- Al2O3 on GaN(0001), O atom (bonded to 2 Al at 1.80 to 1.81 Å and 1 Ga at 2.05 Å; 1.5 Å from the defect's centre; 0.8 Å into the amorphous Al2O3 from the interface at the Ga face (0001) of GaN) at an O vacancy (charge +2; 0.8 Å into the amorphous Al2O3 from the interface at the Ga face (0001) of GaN) in a stack: HSE06 ΔSCF (remark: atoms' shifts narrowly missed their lab check; one small model of the interface; the glass has partly ordered; includes a wider rearrangement of the stack) O 1s chemical shift relative to the same atom in the absence of the defect 1.77 eV
- InGaZnO4 quenched into the amorphous state at 3 K ps⁻¹, O atom (neighbours Zn at 1.96 Å (which has 4 O), Zn at 2.02 Å (4 O), Zn at 2.09 Å (4 O), In at 2.20 Å (6 O)), pristine structure from quench run 7: LAK ΔSCF on r²SCAN geometries (remark: not checked against measurements; a learned potential made the glass) XPS chemical shift ΔEb of the O 1s level relative to its mean in the defect-free film -0.11 eV
- HfO2 film on the Si(001) substrate, O atom (bonded to 3 Hf at 2.02 to 2.18 Å; 3.6 Å from the defect's centre; 3.0 Å into the amorphous HfO2 from the interface) at an O vacancy (charge 0; 0.9 Å into the amorphous HfO2 from the interface) in a stack: PBEsol ΔSCF on HSE06 geometries (remark: atoms' shifts narrowly missed their lab check; one small model of the interface) O 1s chemical shift relative to the same atom in the absence of the defect 0.07 eV, initial-state contribution to the O 1s core-level shift relative to the same atom without the defect 0.12 eV, final-state contribution to the O 1s core-level shift relative to the same atom without the defect -0.05 eV
- zinc monoxide, tin-indium pair (Sn_Zn–In_Zn), charge +1, atom: O with 2 Zn at 1.97 to 1.99 Å, 1 In at 2.12 Å and 1 Sn at 2.20 Å, 2.1 Å from the defect: r²SCAN ΔSCF (remark: such values missed their lab check) O 1s binding energy shift with respect to the pristine bulk 0.11 eV, O 1s initial-state CLS vs. defect-free bulk 0.67 eV, screening contribution to the O 1s binding-energy shift with respect to the pristine crystal -0.56 eV
- non-crystalline In-Ga oxide of metal composition In:Ga = 1:5, O atom (neighbours Ga at 1.87 Å (which has 4 O), Ga at 1.93 Å (4 O), Ga at 2.01 Å (4 O); 1.69 Å from the defect) at an O vacancy (charge +2; the missing O was bonded to 3 Ga; nearest metals Ga at 1.7 Å, Ga at 2.1 Å, Ga at 2.2 Å, Ga at 2.4 Å and Ga at 3.2 Å): LAK ΔSCF on r²SCAN geometries (remark: not checked against measurements; a learned potential made the glass; without the cell's charged background, about 0.2 eV higher per unit of positive charge) XPS chemical shift ΔEb of the O 1s level relative to its mean in the defect-free film 1.00 eV
- adsorbate-free Ru (0001) facet, O atom (bonded to C, and to Ru of the surface) of intact adsorbed acetic acid, adsorbed at a surface density of 0.99 × 10¹⁴ per cm²: PBEsol ΔSCF on r²SCAN+rVV10 geometries (remark: not checked against measurements) O 1s CLS vs. C-bonded O in gas-phase AcOH (WF of the adsorbate-free surface added) -0.84 eV
- m-HfO2(001) on a-SiO2, O atom (bonded to 2 Si at 1.62 to 1.64 Å with an angle of 135°; 5.5 Å from the defect's centre; 3.7 Å into the amorphous SiO2 from the interface) at an O vacancy (charge -1; spin moment 1 μB; 0.5 Å into the monoclinic HfO2 from the interface) in a stack: HSE06 ΔSCF (remark: atoms' shifts narrowly missed their lab check; one small model of the interface; the mean of any spin-split line; includes this model's interface dipole) O 1s XPS peak shift on the binding-energy scale, measured from the mean position inside the defect-free monoclinic-phase HfO2 1.29 eV
- amorphous In-Ga-Zn oxide (In:Ga:Zn = 2:2:1), O atom (of a hydroxyl; neighbours Ga at 1.90 Å (which has 4 O), In at 2.26 Å (5 O); H at 0.975 Å; 0.97 Å from the defect) at interstitial H (charge -1; as a hydroxyl; nearest metals Ga at 2.3 Å, Ga at 2.8 Å, In at 2.9 Å, Zn at 2.9 Å and In at 3.3 Å): r²SCAN ΔSCF (remark: a learned potential made the glass; metals trap two of the electrons, and in HSE06 such forms are almost never as stable as charge +1; includes a lasting rearrangement of the glass; without the cell's charged background, about 0.2 eV higher per unit of positive charge) XPS chemical shift ΔEb of the O 1s level relative to its mean in the defect-free film 0.97 eV